First-principles data

At the PBEsol+U+V level, calcite-type iron borate (element: Fe) shows an average U value from linear response theory of 6.19 eV, a metal–ligand Hubbard ⟨V⟩ (LR) of 0.97 eV and a fraction of d character at the top of the valence band in PBEsol+U+V of 8 %.